r2SCAN meta-GGA run on C interstitial near the interface of SiO2 on both c-plane faces of 4H-SiC (model no. 3), d = 1.3 Å into a-SiO2, interface 1 (4H-SiC Si face, (0001)), 1O+1Si bonded at charge +2, 1O+2Si bonded at charge -2 (remark: one site in one model; shallow levels aren't counted; includes a wider rearrangement of the stack) finished: stable charge state q at EF = EV (4H-SiC) = 1 e, most stable charge state when EF lies at the CBM of 4H-SiC = -1 e